Calculated properties

zinc- and titanium-codoped wurtzite Al0.67Sc0.33N, with 2.08% and 2.08% of cation sites occupied, respectively, single-domain, fully relaxed Al30Sc16TiZnN48 supercell, one special quasi-random structure | GGA-PBEsol (remark: not checked against measurements) | stress-form piezoelectric constant (e33) 2.85 C m⁻² | stress-form piezoelectric constant (e31) -0.76 C m⁻² | stress-form piezoelectric constant (e15) -0.24 C m⁻² | clamped-film piezoelectric coefficient e31,f -2.90 C m⁻²
surface vacancy defect (V_Mo) on BCC molybdenum (321), unreconstructed | r²SCAN + transition-state theory with r²SCAN vibrations (remark: this method missed its lab check on pure metals' adatoms; a lower path may exist) | decimal logarithm of the defect diffusivity in cm²/s for surface migration across [-111] at 300 °C -24.0 | log10 of the thickness–diffusivity product δD_s for surface diffusion perpendicular to [-111] in cm³ s⁻¹ at 100 °C -52.2 | log10 of the thickness–diffusivity product δD_s for surface diffusion perpendicular to [-111] in cm³ s⁻¹ at 300 °C -36.8 | log10 of the thickness–diffusivity product δD_s for surface diffusion perpendicular to [-111] in cm³ s⁻¹ at 400 °C -32.5
a-SiO2 with a surface OH coverage of 4.1 per nm², reaction [C4H10O2Si]H* + RuO4 → [C4H10O2Si]ORuO2(OH)* at a full inhibitor layer of butyltrihydroxysilane (bound by Si(nBu)(OH)3 + H* → SiC4H11O2* + H2O; 2.8 per nm²), less one molecule per cell,, 1.45 nm² supercell | r²SCAN+rVV10 (remark: not checked against measurements; an unconfirmed saddle; one patch of a glass that a learned potential made; the slab has a lower form) | saddle-point energy relative to the isolated reactants 0.47 eV | activation energy from the adsorbed state 1.20 eV
clean Cu(111), reaction Hf(NMe2)4 → C8H23HfN4* + H* (by C-H scission; Hf(NMe2)4 = tetrakis(dimethylamido)hafnium) at a full inhibitor layer of iodoethane (bound by EtI → C2H5* + I*; 2.7 per nm²), less one molecule per cell,, 1.48 nm² supercell | r²SCAN+rVV10 (remark: not checked against measurements) | reaction energy with the products still adsorbed, referenced to the separated reactants -0.59 eV